DFT results

Task: estimate the PET-MAD-S 1.6 (machine-learned potential) result for Mo1 Pt2 W1 [Pm].
Answer: Hill shear modulus 115.6 GPa, isotropic Young's modulus in the Voigt–Reuss–Hill (VRH) scheme 304.0 GPa, VRH Poisson's ratio 0.315, speed of sound (longitudinal, polycrystalline) 4.847 km s⁻¹, shear sound speed (polycrystalline) 2.521 km s⁻¹ and Debye temperature from elastic constants 338.4 K

Task: estimate the PBEsol result for HfTa2O6 [I4/mmm].
Answer: D<sub>calc</sub> 11.42 g/cm^3, mean NN distance 2.148 Å, a 3.537 Å, c-axis lattice parameter 14.79 Å and average nearest-neighbor distance at the 8-coordinate Ta site 2.148 Å

Task: estimate the MACE-MPA-0 (machine-learned potential) result for Mg1 O8 Sc4 Zn1 [F-43m].
Answer: E<sub>form</sub> -3.24 eV atom⁻¹

Task: estimate the PBE+U result for Ga1 Ni2 O6 Sb1 [R3].
Answer: V/N 10.7 Å³ per atom

Q: What does r2SCAN give for Mo5 N8 W3 [Cm] ((001) biaxial strain, ε<sub>∥</sub> = +2%, ε<sub>⊥</sub> = 0)?
A: The electronic DOS in a window of about ±0.4 eV centered on the Fermi energy is 0.340 states/eV per atom, the total energy per atom referenced to zero strain is 17.52 meV/atom and the mean in-plane stress σ<sub>∥</sub> (positive = tensile) is 13.35 GPa.

Q: What does PBE give for Ba1 O6 Pb1 Zr2 [Pmm2]?
A: The maximum first-shell O–neighbour separation r<sub>max</sub> is 2.239 Å.

Task: estimate the r2SCAN result for Ba1 O9 Sr2 Ti3 [P-3m1] (biaxially strained by +0.5% in the (0001) plane).
Answer: a 5.605 Å, c-axis lattice parameter 6.805 Å, D<sub>calc</sub> 5.383 g/cm^3, mean NN distance 2.133 Å, shortest O–neighbor distance in the first coordination shell 1.973 Å and maximum first-shell O–neighbour separation r<sub>max</sub> 1.981 Å

Task: estimate the PBE result for Ru1 Te1 Ti1 [F-43m] (biaxially strained by +1.5% in the (111) plane).
Answer: effective mass of electrons 0.67 m0